Computed values

| Compound | Space group | System | experiment | Theory | Remark | Calculated electronic band gap [eV] |
|---|---|---|---|---|---|---|
| Sn2SrPbO6 | No. 121 | - | - | HSE06@PBE | - | 2.42 |
| thallous chloride | No. 225 | uniaxial strain ∥ [001]: +0.75% | unstrained TlCl (Pm-3m): band gap 3.22 eV (indirect) | HSE06@PBE | - | 3.30 |
| SnSiO4 | No. 186 | at the lattice parameters of GeSiO4 | - | MS2 | - | 4.70 |
| GaB4As5 | No. 160 | - | - | GGA-PBE | - | 0.00 |
| MgCuSSe | P3m1 | - | - | vdW-DF-cx | - | 0.00 |
| GeYSb3Te7 | No. 156 | - | - | WC | - | 0.39 |
| AlInAsSb | No. 156 | at the lattice parameters of GaAlAsSb | - | GGA-PBE | - | 0.00 |
| cubic perovskite CoCaO3 | - | at a pressure of 4 GPa | - | GGA-PBEsol | - | 0.00 |
| GeSb2STe3 | - | isolated sheet | - | r²SCAN | - | 0.44 |
| SnSb7 | R3m | -0.5% uniaxial strain along [11-20] | - | GGA-PBE | - | 0.00 |
| BC2N | No. 25 | -1.5% (100) biaxial strain | unstrained BC2N (phase not stated): band gap 2.0 eV | GW (G₀W₀@PBE) | - | 3.07 |
| CuInO | No. 95 | at a pressure of 4.5 GPa | - | GGA-PBEsol | doubtful: it relaxed to a cell whose proportions differ from the given one's by over 8% | 0.00 |
| Cd2STe | No. 156 | - | - | GGA-PBE | doubtful: the gap is so narrow that the bands may be crossed or inverted | 0.11 |
| Ni6ZrHf | No. 187 | uniaxial strain ∥ [11-20]: +2% | - | GGA-PBE | - | 0.00 |
| InSb3Te6 | No. 8 | shear strain of +1.8% between the [001] and [010] directions | - | PBEsol+D3(BJ) | doubtful: the gap is so narrow that the bands may be crossed or inverted | 0.14 |
| AlGa2P3 | No. 119 | - | - | revPBE | - | 1.81 |
| CuAl | No. 129 | - | CuAl (body-centered orthorhombic): band gap 0 eV (metallic, no gap) | r²SCAN | - | 0.00 |
| HgCdS2 | P63mc | +0.75% shear strain between [0001] and [11-20] | - | GGA-PBEsol | doubtful: the gap is so narrow that the bands may be crossed or inverted | 0.12 |
| MgZnSc4O8 | F-43m | +1.2% uniaxial strain along [001] | - | GLLB-SC | - | 6.52 |
| Ga3PSb2 | No. 20 | - | - | B3LYP | - | 1.18 |
| SnGeSi2O8 | Pm | +0.8% uniaxial strain along [001] | - | PBE0@PBE | - | 5.01 |
| HfZrO4 | Pc | - | - | WC | - | 3.72 |
| Ta3Hf2C5 | No. 166 | uniaxial strain ∥ [1-100]: -0.5% | - | GGA-PBEsol | - | 0.00 |
| SiGeO4 | Cmmm | - | - | HSE06@PBE | - | 5.37 |